DFT results

Compound & Case & Theory & Remark & Result \\
\hline
2×1 reconstruction of the Si0.5Ge0.5 (100) surface terminated with one hydrogen per dimerized atom & reaction Ru(dmbd)(CO)3 → Ru(dmbd)(CO)2* + CO (Ru(dmbd)(CO)3 = tricarbonyl(2,3-dimethylbutadiene)ruthenium), 10 Pa gas pressure, 1.22 nm² cell & transition-state theory on rev-vdW-DF2//r2SCAN+rVV10 & this method missed its lab check on sticking probabilities; one random arrangement of the alloy; with estimated vibrations & log10 of the net turnover frequency in s⁻¹ at 150 °C, neglecting competing reactions -13.4; log10 of the net turnover frequency in s⁻¹ at 250 °C, neglecting competing reactions -10.9; log10 of the net turnover frequency in s⁻¹ at 350 °C, neglecting competing reactions -9.1; log10 of the net turnover frequency in s⁻¹ at 450 °C, neglecting competing reactions -7.9 \\
TiN(100) (clean surface) & reaction [C4H7O2]* + Ru(tmm)(CO)3 → [C4H7O2]Ru(tmm)(CO)2* + CO (Ru(tmm)(CO)3 = tricarbonyl(trimethylenemethane)ruthenium) at a full inhibitor layer of butanoic acid (bound by nPrCOOH → C4H7O2* + ½ H2; 5.6 per nm²), 10 Pa gas pressure, 1.78 nm² cell & transition-state theory on r2SCAN+rVV10 & not checked against measurements; from a constrained structure, not a true saddle; its electronic state is in doubt; the final products' energy is unknown; with estimated vibrations & log10 of the net turnover frequency in s⁻¹ at 150 °C, neglecting competing reactions -84.4; log10 of the net turnover frequency in s⁻¹ at 250 °C, neglecting competing reactions -68.7; log10 of the net turnover frequency in s⁻¹ at 350 °C, neglecting competing reactions -58.0 \\